{"compound": "KTa0.75Sb0.25O3/Sr0.5Ca0.5SnO3 heterojunction grown on SrTiO3(001)", "method": "a dielectric-dependent hybrid+SOC", "remark": "this method failed a lab check: barrier for electrons", "conduction band offset of the second layer with respect to the first layer [eV]": 0.576}